{"compound": "TiSiO4", "space_group": "F222", "method": "DFT (r2SCAN)", "remark": "doubtful", "mh* (harmonic average over directions) [m_e]": 2.286}
{"compound": "Al2SeS", "space_group": "P-6m2", "method": "optB88-vdW", "mh* (harmonic average over directions) [m_e]": 0.513}
{"compound": "La2MgO4", "space_group": "I4/mmm", "method": "DFT (r2SCAN)", "mh* (harmonic average over directions) [m_e]": 2.067}
{"compound": "Sr2TiN2F2", "space_group": "I4/mmm", "system": "at 10 GPa", "method": "LDA (VWN)", "remark": "doubtful: the gap is so narrow that the bands may be inverted", "mh* (harmonic average over directions) [m_e]": 0.861}
{"compound": "Al3GaZn2O8", "space_group": "Cm", "system": "-2% uniaxial strain along [001]", "method": "DFT (PBE)", "remark": "doubtful", "mh* (harmonic average over directions) [m_e]": 1.503}
{"compound": "Pb5S2Se3", "space_group": "C2/m", "method": "DFT (r2SCAN)", "remark": "doubtful", "mh* (harmonic average over directions) [m_e]": 0.143}
{"compound": "TiHfSr2O6", "space_group": "I4/m", "method": "DFT (PBE)", "remark": "doubtful", "mh* (harmonic average over directions) [m_e]": 1.871}
{"compound": "TaVMoO8", "space_group": "Cm", "system": "-4.5% biaxial strain in the (100) plane", "method": "DFT (PBEsol)", "mh* (harmonic average over directions) [m_e]": 2.349, "strain energy Es [meV/atom]": 53.96, "⟨σ∥⟩ (tension positive) [GPa]": -15.18}
{"compound": "calcite-type ScBO3", "method": "PBEsol+U", "mh* (harmonic average over directions) [m_e]": 1.652}
{"compound": "CuY2KS4", "space_group": "Cmcm", "system": "+0.5% biaxial strain in the (001) plane", "method": "DFT (PBEsol)", "mh* (harmonic average over directions) [m_e]": 0.640, "strain energy Es [meV/atom]": 0.401, "⟨σ∥⟩ (tension positive) [GPa]": 0.583}
{"compound": "GeSi7", "space_group": "R3m", "system": "-2% biaxial strain in the (0001) plane", "method": "DFT (LDA)", "remark": "doubtful: the gap is so narrow that the bands may be inverted", "mh* (harmonic average over directions) [m_e]": 0.208}
{"compound": "cubic perovskite PbCsI3", "method": "DFT (r2SCAN)", "mh* (harmonic average over directions) [m_e]": 0.155}
{"compound": "Zn5MgO6", "space_group": "Cm", "system": "+2.4% biaxial strain in the (001) plane, other dimensions held", "method": "DFT (PBE)", "mh* (harmonic average over directions) [m_e]": 0.552, "⟨σ∥⟩ (tension positive) [GPa]": 6.369}
{"compound": "AlYO3", "space_group": "Imma", "system": "-2% biaxial strain in the (001) plane", "method": "DFT (PBE)", "mh* (harmonic average over directions) [m_e]": 0.960}
{"compound": "InGa2AlO6", "space_group": "Cm", "system": "+2% uniaxial strain along [001], other dimensions held", "method": "DFT (LDA)", "mh* (harmonic average over directions) [m_e]": 3.059}
{"compound": "HfGeSi2O8", "space_group": "Imm2", "method": "vdW-DF-cx", "mh* (harmonic average over directions) [m_e]": 1.522}
{"compound": "tetragonal WMgSr2O6", "system": "+1% uniaxial strain along [001]", "method": "DFT (PBE)", "remark": "doubtful", "mh* (harmonic average over directions) [m_e]": 1.984}
{"compound": "BiNi2Y2Sb", "space_group": "R3m", "method": "LAK", "mh* (harmonic average over directions) [m_e]": 0.223}
{"compound": "LaLuO3", "space_group": "P21/m", "method": "DFT (PBE)", "remark": "doubtful", "mh* (harmonic average over directions) [m_e]": 3.836}
{"compound": "La4Y2O9", "space_group": "R3", "method": "DFT (PBEsol)", "mh* (harmonic average over directions) [m_e]": 2.461, "isotropic shear modulus μ (Hill approximation) [GPa]": 39.59, "aggregate Young's modulus Y (VRH) [GPa]": 107.7, "elastic modulus C11 [GPa]": 220.4, "elastic modulus C12 [GPa]": 138.4}
{"compound": "ZnMgTe2", "space_group": "P3m1", "system": "-1.2% biaxial strain in the (0001) plane", "method": "DFT (PBEsol)", "mh* (harmonic average over directions) [m_e]": 0.304, "strain energy Es [meV/atom]": 2.609, "⟨σ∥⟩ (tension positive) [GPa]": -0.976}
{"compound": "MgZnW2O8", "space_group": "P2", "system": "+2.4% uniaxial strain along [001], other dimensions held", "method": "DFT (PBEsol)", "remark": "doubtful", "mh* (harmonic average over directions) [m_e]": 2.259}
{"compound": "TaInBa2O6", "space_group": "P4/mmm", "system": "-1.5% biaxial strain in the (110) plane", "method": "DFT (PBEsol)", "remark": "doubtful", "mh* (harmonic average over directions) [m_e]": 0.618}
{"compound": "Al3GaSc2N6", "space_group": "Cm", "system": "+2% uniaxial strain along [001]", "method": "DFT (LDA)", "remark": "doubtful", "mh* (harmonic average over directions) [m_e]": 4.136}